{"compound": "AlGaInP₃", "space_group": "P3m1, No. 156", "system": "(11-20) face, 7.9 Å film", "method": "rSCAN", "electron affinity χ [eV]": 4.16}